Task: estimate the r2SCAN with semicore states result for an O atom (bonded to 1 Ga and 2 Zn at 1.82 to 1.96 Å) in low-density non-crystalline InGaZnO4 (mass density 5.24 g/cm³) (defect-free, quenched sample 3) (remark: such values missed their lab check; a learned potential made the glass).
Answer: ¹⁷O quadrupole coupling constant (C_Q) 4.52 MHz